Calculated properties

At the harmonic transition-state theory on RPBE//rev-vdW-DF2 level, the reaction MoCp2Cl2* + O* → Mo(cyclo[CCHCHCHCH])CpCl2* + OH* on Mo(110) (remark: an adsorbate's ring lies on the surface, and has nearly left its metal; the path may rise further; the barrier may be far too high, as the path may not begin at the reactant's lowest pose; only an estimate, as no saddle converged; further bonds break past the saddle) shows a lg(k_rev/s⁻¹) at 300 °C, site-normalised, unit coverages of -9.1.
According to LAK on r²SCAN geometries, an O atom (bonded to 1 In and 2 Ga at 1.85 to 2.09 Å) in amorphous In-Ga-Zn oxide (In:Ga:Zn = 1:2:1) (defect-free, quenched sample 8) (remark: such values missed their lab check; a learned potential made the glass) has a ¹⁷O quadrupolar coupling constant C_Q of 4.82 MHz.
According to RPBE//rev-vdW-DF2, I adatom on Si-precovered (7.6 per nm²), Si-terminated IrSi(011) (axes b < a < c) (1.57 nm² of surface per periodic cell) (remark: the same calculation in rev-vdW-DF2 missed its lab check on clean surfaces; the surface itself rearranges) has an adsorption energy (negative values indicate binding) of -2.09 eV and a coverage-induced change in adsorption energy from the clean surface (positive if weaker) of 0.05 eV.
At the PBEsol on HSE06 geometries level, S on C's site next to vanadium (V, which isn't a vacancy) on Si's site in 4H-SiC (P63mc) (4H polytype, charge +1, spin 1, on the quasi-cubic site of C and the quasi-cubic site of Si, about C3v symmetry, nucleus: C with 4 Si at 1.93 to 1.95 Å and 1 V at 2.48 Å, 2.48 Å from the atom with the most spin) shows an isotropic ¹³C hyperfine coupling constant of -3.05 MHz, a b(¹³C) (where A∥ = a + 2b) of 0.08 MHz and a Voronoi spin population of the atom of 0.022 electrons.
At the r²SCAN+rVV10 level, ferroelectric orthorhombic (Pca2_1) Hf0.5Zr0.5O2(001) sandwiched between short-circuited Co-terminated CoSi2(001) electrodes (ordered-alloy film of 8 cation layers, fluorite-structure CoSi2 strained to the film lattice, monodomain with sharp interfaces, polarization relative to the cubic fluorite phase) (remark: the same calculation in HSE06 missed its lab check; the electrode is strained by up to 5.1%) shows a Schottky barrier for electrons Φ_Bn (P away from the contact) of 1.43 eV and a φ_Bp at the interface where P points from the film into the electrode of 1.61 eV.
At the ωB97M-V/C-PCM//B3LYP-D4 level, the aqueous reaction H2O2 + Si(OH)3(SiH2F) → H2O + Si(OH)3(OSiH2F) (undissociated molecules at 1 mol/L in pure water, no explicit solvent) (remark: checked against only a few measurements) shows a Gibbs free energy change for the reaction at 25 °C of -584.1 kJ mol⁻¹.
According to HSE06 on r²SCAN geometries, a Zn atom (bonded to 5 O; 2.53 Å from the defect) at interstitial H (charge -1; as a hydroxyl; nearest metals In at 2.2 Å, In at 2.5 Å, Zn at 2.5 Å, In at 2.9 Å and Zn at 3.2 Å) in indium zinc oxide (amorphous, 2 In per 1 Zn) (remark: such values missed their lab check; a learned potential made the glass; it may ionize in a larger cell; metals trap two of the electrons, and in HSE06 such forms are almost never as stable as charge +1) has a ⁶⁷Zn quadrupole coupling C_Q (eQV_zz/h) of -17.5 MHz.
According to r²SCAN, a substitutional Co impurity at the Al site in wurtzite AlN (spin-polarized, total moment 4 μB at charge state 0 and 3 μB at charge state -1) (remark: such barriers missed their lab check, and real ones can be far lower) has a classical barrier for hole capture at charge state -1 (configuration-coordinate diagram) of 0.75 eV and a Marcus hole-capture barrier, q = -1 of 0.70 eV.
According to rev-vdW-DF2, bond cleavage in adsorbed SiI3N(C(CH3)(NCH(CH3)2))(CH(CH3)2) yielding the adsorbates SiI2N(C(CH3)(NCH(CH3)2))(CH(CH3)2) and I on CoSi2(110) with mixed Co/Si termination (remark: not checked against measurements; a lower, chelated state may have been missed) has a Δ_rE for separately adsorbed species of -2.02 eV.
According to r²SCAN, an O atom (bonded to 3 Ga; 3.61 Å from the defect) at interstitial H (charge -1; as a hydroxyl; nearest metals Ga at 2.3 Å, Ga at 2.6 Å, In at 2.7 Å, Ga at 2.8 Å and Ga at 3.1 Å) in indium gallium oxide (amorphous, 1 In per 5 Ga) (remark: such values missed their lab check; a learned potential made the glass; metals trap two of the electrons, and in HSE06 such forms are almost never as stable as charge +1) has a ¹⁷O quadrupolar coupling constant C_Q of 6.00 MHz and an asymmetry parameter of the nuclear quadrupole interaction of 0.23.
At the r²SCAN level, a Zn atom (bonded to 4 O; 2.63 Å from the defect) at an O vacancy holding two H (charge +2; as one H on metal and a hydroxyl; the missing O was bonded to 3 Ga and 1 Zn; nearest metals Ga at 1.8 Å, Ga at 2.0 Å, Ga at 2.4 Å, Zn at 2.7 Å and Ga at 3.5 Å) in In-Ga-Zn oxide (amorphous, 1:4:1 metal atomic ratio) (remark: such values missed their lab check; a learned potential made the glass) shows a ⁶⁷Zn quadrupole coupling C_Q (eQV_zz/h) of -22.8 MHz and an asymmetry parameter of the nuclear quadrupole interaction of 0.38.
According to r²SCAN on HSE06 geometries, Si on the Hf site next to a substitutional Y impurity at the Hf site in zircon-type HfSiO4 (charge -2, spin 1/2, about C1 symmetry, nucleus: O with 1 Si at 1.60 Å and 1 Hf at 2.13 Å, 2.48 Å from the atom with the most spin) (remark: in a test radical the isotropic part was over 25% off the all-electron value) has a ¹⁷O A_iso of -81.2 MHz and an axial component of the ¹⁷O hyperfine tensor, (A∥ − A_iso)/2 of -6.43 MHz.
According to r²SCAN+rVV10, the reaction AlI* + F* + HI(g) → AlI2* + HF(g) at a top Al atom (originally bonded to 6 F) on alpha-AlF3 (01-12), 6-fold coordinated site (simulation cell with a 1.92 nm² cross-section parallel to the surface) (remark: not checked against measurements; a state may be metastable) has a ligand-uptake reaction energy of 1.10 eV.
According to HSE06 (relaxed in HSE06), fluorine incorporated in place of oxygen in an amorphous oxide of In, Ga and Zn in the atomic ratio 5:1:3 (remark: a learned potential made the glass; not checked against measurements; the sites that gave a value needn't be typical) has an O vacancy filling energy standard deviation across sites (½F2 as the source, initial charge +2, final charge +1, Fermi energy at the CBM) of 0.36 eV.
According to ωB97M-V//ωB97X-D3(BJ), the gas-phase reaction e + Nb(CF3)Cl4 → Nb(CF3)Cl3 + Cl⁺ + 2e (remark: not checked against measurements) has a 0 K thermochemical threshold energy of 15.95 eV.
At the r²SCAN level, Sb-for-Ir substitution in amorphous Ir45Ta55 (averaged over the different sites) (remark: this method missed its lab check; a learned potential made the glass; only 2 sites gave a value; sites were chosen for an easy hop of the host's atom) shows an excess activation energy of vacancy-mediated hopping over Ir's own (hop barrier difference less vacancy binding) of -0.97 eV.
At the r²SCAN+rVV10 level, a substitutional H impurity at the As site in ordered AlSb0.5As0.5 (P-4m2) (ordered alloy) shows a hydrogen Bader net charge at a total defect charge of +2 of -0.81 e, a hydrogen Bader net charge at a total defect charge of 0 of -0.84 e and a hydrogen Bader net charge at a total defect charge of -1 of -0.83 e.
According to r²SCAN, Co diffusion along the coincidence interface of Cu(111) with Si-terminated 3C-SiC(111) (matched at 13:9 surface cells, rotated by 13.9°, SiC strained by -1.4% and -1.4%) (remark: this method missed its lab check; an idealized interface) has a sum of migration energy along [-101] and any defect formation energy of 2.00 eV, a sum of migration energy along [1-21] and any defect formation energy of 2.00 eV, an activation energy in the easiest direction minus the bulk value of 0.02 eV and a ΔQ + E_seg for the direction of lowest activation energy, with ΔQ = Q_gb − Q_bulk of -0.24 eV.
At the DFT-LDA level, the 8-formula-unit BaTiO3 perovskite supercell with 4 Sr substituted for Ba and 4 Hf for Ti (SQS, no configurational averaging, zero stress, space group: P1, pseudocubic axes: a ≤ b ≤ c) (remark: the same calculation in PBEsol on the r2SCAN+rVV10 structure missed its lab check) shows a high-frequency dielectric constant along a of 5.25, a high-frequency dielectric constant along b of 5.23 and an optical dielectric constant along the c axis of 5.25.
According to DD-r²SCAN, a substitutional Ni impurity at the Ti site in anatase (TiO2) (spin-polarized, total moment 0 μB at charge state 0 and 1 μB at charge state -1) (remark: the same atoms are lower as another defect) has a (−1/0) charge transition level above the VBM of 1.24 eV and a (−1/0) charge transition level below the CBM of 2.74 eV.
According to PBEsol ΔSCF on r²SCAN+rVV10 geometries, a Si atom (in CH3Cl2Si; bonded to C and 2 Cl, and to O of the surface) of reacted SiMeCl3 (split into CH3Cl2Si (on Hf and O) and Cl (on Hf)) on hydroxylated monoclinic HfO2(-111), with 2.3 terminal OH and 2.3 bridging OH per nm² (coverage 0.76 per nm²) (remark: not checked against measurements; other products may be lower) has a core-level Si 2p3/2 binding-energy shift (relative to Si bonded to C and 3 Cl in gaseous SiMeCl3) of -1.64 eV.
At the r²SCAN+rVV10 level, the band of the O-H stretch of hydrogen-bonded OH bonded to Si (the higher in wavenumber of 2 such; one mode per cell) at the reacting site after the step O-HfCl3* + HCOOH → O-HfCl2(O2CH)* + HCl (earlier: HfCl4 binds at O-H and loses Cl as HCl) on α-cristobalite SiO2(101) with 4.9 single silanols per nm² (1.6 nm² cell) (remark: such values missed their lab check in r2SCAN+rVV10; the product may have lower forms; rough for a hydrogen-bonded group) shows a band position with Morse anharmonic correction of 3488 cm⁻¹.
At the r²SCAN ΔSCF on r²SCAN+rVV10 geometries level, an N atom (in C5H8N2; bonded to 3 C; one of 2 alike) of reacted 1,3-dimethylimidazol-2-ylidene (turned into C5H8N2O (with O from the slab, with no bond to the surface)) on bare Cu2O (111) substrate (coverage = 0.81/nm2) (remark: not checked against measurements; another termination may be more stable; the surface is metastable, as it has a lower form; includes a rearrangement of the slab; other products may be lower; less sure, as electrons probably drifted into a level that the hole pulls down) shows a N 1s core-level shift vs. N bonded to 3 C in gas-phase 1,3-dimethylimidazol-2-ylidene of 0.51 eV and a final-state (screening) part of the N 1s shift (relative to N bonded to 3 C in gaseous IMe) of -1.43 eV.
According to RPBE//rev-vdW-DF2, the reaction Ir(EtCp)(chd)* + O* → Ir(cyclo[CH2CHCHCHCHCH])(EtCp)* + OH* on Ir(111) precovered with 5.0 O per nm² (1.61 nm² cell, chd: 1,3-cyclohexadiene) (remark: the clean surface's cell may differ in width) has a transition-state destabilisation relative to the clean surface, both energies referenced to the gas (positive = less stable) of 0.19 eV.
At the PBEsol on HSE06 geometries level, a substitutional Os impurity at the Si site in β-Si3N4 (P63/m) (charge -1, spin 1/2, about Cs symmetry, nucleus: Os with 5 N at 1.89 to 2.46 Å, part of the defect and with the most spin) (remark: transition-metal guests' couplings missed their lab check; the orbital term is left out, and may be large; the isotropic part lacks core polarization) shows an Os-189 anisotropic HFCC b (A∥ = a + 2b) of 77.1 MHz.
At the GGA-PBEsol level, Si atom adsorption on the (0001) surface of Ru (P63/mmc) (close-packed A step (square-faceted riser), non-reconstructed (01-19) vicinal with terraces of mean width 10.5 Å bounded alternately by A and B steps, Si midway between steps at an fcc hollow site with 3 terrace Ru neighbors, line density 1 Si per 8.1 Å of step) (remark: not checked against measurements; on a coarse k-mesh; may be a saddle) shows an energy relative to the most stable mid-terrace site of 0.32 eV.
According to rev-vdW-DF2, solid Al3Dy(Me)12 (molecular solid crystallizing in P21/c, primitive cell containing 8 formula units) has a shortest intermolecular Al···C distance of 4.21 Å.
According to HSE, O on a lattice site in cubic diamond (C) (spin-polarized, total moment 0 μB at charge state +2 and 1 μB at charge state +1) has a (+1/+2) charge transition level above the VBM of 0.33 eV and a (+1/+2) charge transition level below the CBM of 4.96 eV.
At the r²SCAN level, an O atom (bonded to 3 In; 3.17 Å from the defect) at an O vacancy holding one H (charge -1; as H on metal; the missing O was bonded to 2 In, 1 Ga and 1 Zn; nearest metals Ga at 2.1 Å, In at 2.1 Å, Zn at 2.5 Å, In at 2.5 Å and In at 3.6 Å) in In-Ga-Zn oxide (amorphous, 3:2:1 metal atomic ratio) (remark: such values missed their lab check; a learned potential made the glass; metals trap two of the electrons, and in HSE06 such forms are almost never as stable as charge +1; includes a lasting rearrangement of the glass) shows a ¹⁷O quadrupolar coupling constant C_Q of 4.45 MHz and an asymmetry parameter of the nuclear quadrupole interaction of 0.37.
At the HSE level, Ga on Si's site near the interface of SiO2 on the polar faces of Al0.25Ga0.75N (1.8 Å into the amorphous SiO2 from interface 1, the metal face, (0001), of Al0.25Ga0.75N against SiO2, at a site bonded to 4 O) (remark: one site in one model) shows a net spin magnetic moment in charge state -1 of 0.00 Bohr magnetons, a length of the shortest bond formed by the Ga atom, with O, charge state -1 of 1.794 Å and an IAO charge of the Ga atom, charge state -1 of 1.17 e.
According to scalar-relativistic r²SCAN, a neutral Lu atom interacting with a neutral Pb atom in vacuum (lowest state found, V(r)/(Z_1Z_2e²/4πε_0r)) (remark: not checked against measurements) has a φ(r = 1 Å) of 0.00393 and a φ(r = 1.1 Å) of 0.00277.
According to PBEsol ΔSCF on r²SCAN+rVV10 geometries, a Si atom (in Cl3Si; bonded to 3 Cl, and to Pt of the surface) of the adsorbed product of the step SiCl4 → SiCl3* + Cl* on clean Pt(111) (coverage = 0.94/nm2) (remark: its lab check passed, but had no case like this; the program warned about the relaxation's electronic state; the product may have lower forms) has a Si 2p3/2 core-level binding energy (CLBE, Fermi-level reference, aligned to one measured peak) of 101.33 eV.